Simulation summary

We ran PBEsol on Zr3NiAuCuAl3 (P-6) and found that its bulk modulus K is 142 GPa.
We ran PET-MAD-S 1.6 (machine-learned potential) on SrRhSi6 (P4/mmm) and found that its bulk modulus K is 100 GPa.
When orthorhombic La2LuZr3Ga4 (C222) is calculated with PBEsol, the bulk modulus K is 78 GPa.
We ran SevenNet-l3i5 (machine-learned potential) on orthorhombic ZnYAl4 (Immm) and found that its bulk modulus K is 74 GPa.
When cubic Nb3AuN (Pm-3m) is calculated with PBEsol, the bulk modulus K is 238 GPa.
When NiAs-type CoSb (P63/mmc) is calculated with PET-OMAD-S (machine-learned potential), the bulk modulus K is 136 GPa.
When hexagonal Ca3Sr3As4P2 (P-62m) is calculated with r2SCAN, the bulk modulus K is 48 GPa.
We ran PET-OMAD-S (machine-learned potential) on MoSi2-type Zr2Pd (I4/mmm) and found that its bulk modulus K is 122 GPa.
We ran rVV10 on trigonal SnGeTe3 (P-31m) and found that its bulk modulus K is 30 GPa.
When tetragonal NbRh2Pd (P4/mmm) is calculated with HSE06, the bulk modulus K is 264 GPa.
We ran PET-OMat-S (machine-learned potential) on Mg2ScZrAu2In2 (P-4m2) and found that its bulk modulus K is 80 GPa.
We ran PBEsol on monoclinic Ag4In3SnSb4 (Pm) and found that its bulk modulus K is 70 GPa.